Computed values

## c-[C(O)CCH₂CHCHCHCHCH]* + O* → c-[C(O)CCH₂CHCHCCHCH]* + OH* on Rh(100)
r2SCAN+rVV10//rev-vdW-DF2 results
remark: not checked against measurements
reaction energy with each species adsorbed separately: -0.23 eV

## O₂_ad → 2 O_ad on Ir(211) with a preadsorbed O layer of 9.1 atoms nm⁻², cell cross-section 1.09 nm^2
RPBE//rev-vdW-DF2 results
remark: not checked against measurements; the layer rearranges into a higher form than its reference, and a lower one may exist; the layer has a lower arrangement that the search missed; the search may have missed a lower arrangement of the layer
reaction energy with each species adsorbed separately: -1.24 eV